Simulation summary

Formula  Case  Functional  Result
gaseous Mo((CH3)3CNH)((CH3)3CN)Cl3  -  ωB97X-D3(BJ)  dipole moment 5.99 D
gaseous Ta((CH3)3CNH)(N(CH3)2)3Cl  -  ωB97X-D3(BJ)  dipole moment 4.12 D
gaseous RuO(C2H5)F3  -  ωB97X-D3(BJ)  dipole moment 3.66 D
gaseous SiH(N(CH3)2)(OCH3)2  -  ωB97X-D3(BJ)  dipole moment 1.06 D
gaseous GeCl2F2  -  ωB97X-D3(BJ)  dipole moment 1.20 D
gaseous Mo(C13H28N3)(NtBu)2Cl (C13H28N3 has SMILES CC(C)N=C([N-]C(C)C)N(C(C)C)C(C)C)  from the crystal with space group P-1, 2 formula units per primitive cell, hypothetical packing copied from the W analogue  rev-vdW-DF2  dipole moment 4.80 D; mean Mo-Cl bond length 2.378 Å; mean Mo-N bond length 1.964 Å
gaseous W(C5H5)(allyl)(CO)2  from the crystal with space group P21/c, 8 formula units per primitive cell, hypothetical packing copied from the Cr analogue, an ordered model of a disordered crystal  rev-vdW-DF2  dipole moment 5.24 D; mean W-C bond length 2.260 Å
gaseous Ga(C9H15N2)2(Me) (C9H15N2 has SMILES CC(C)(C)NCc1ccc[n-]1)  from the solid, SG P21/c, 8 formula units in the primitive cell, packing transferred from the Al analogue (hypothetical)  rev-vdW-DF2  dipole moment 4.86 D; mean Ga-N bond length 1.975 Å; mean Ga-C bond length 1.960 Å
gaseous Al(CH3CH2O)(C2H5)2  -  ωB97X-D3(BJ)  dipole moment 1.07 D
gaseous Sb(SiMe3)Cl2  name: dichloro(trimethylsilyl)antimony  ωB97M-V without VV10//ωB97X-D3(BJ)  dipole moment 3.68 D
gaseous Pt(CH3S)(CH3)2Cp  -  ωB97X-D3(BJ)  dipole moment 3.35 D
gaseous In(NH2)F2  -  ωB97X-D3(BJ)  dipole moment 3.79 D
gaseous Sn(SiF2CH3)(CH3)3  -  ωB97X-D3(BJ)  dipole moment 2.33 D
gaseous SiBr3NH2  -  ωB97X-D3(BJ)  dipole moment 2.36 D
gaseous Cr(C10H9)2 (C10H9 has SMILES Cc1cc2cccc[c-]2c1)  from the P21/c structure with 2 formula units per primitive unit cell  rev-vdW-DF2  dipole moment 0.00 D; lowest harmonic wavenumber 15 cm-1; mean Cr-C bond length 2.289 Å
gaseous Co(Si(OH)3)2Cp(CO)  -  ωB97X-D3(BJ)  dipole moment 2.02 D